a-InGaZnO₄ cooled at a rate of 270 × 10¹² K/s, O atom (bonded to 1 In, 1 Ga and 1 Zn; 2.48 Å from the defect) at an O vacancy holding one H (charge -1; as H on metal; the missing O was bonded to 2 In and 2 Ga; nearest metals Ga at 2.1 Å, In at 2.4 Å, Ga at 2.4 Å, In at 2.8 Å and In at 3.2 Å) | LAK on r2SCAN geometries (remark: such values missed their lab check; a learned potential made the glass; it may ionize in a larger cell; metals trap two of the electrons, and in HSE06 such forms are almost never as stable as charge +1; includes a lasting rearrangement of the glass) | oxygen-17 quadrupolar coupling C_Q 4.62 MHz